The (11-20) surface of ordered YTe0.5S0.5 (space group P63/mmc, #194) (slab thickness = 4.0 Å) was studied in HSE, where its work function equals 3.5 eV.

The (001) surface of intermetallic Mg8Ga (space group I4/mmm, #139) (slab thickness = 4.4 Å) was studied in SOGGA, where its work function equals 3.5 eV.

Within AM05, a neutral vacant S site (VS) in a sheet of Hf3S3Se2Te (supercell size: 36 atoms) is found to have a work function of 4.7 eV.

Within HISS, a two-dimensional crystal of zirconium vanadium selenide ZrVSe4 (space group P2/m, #10) (thickness 1 layer) is found to have a work function of 6.7 eV.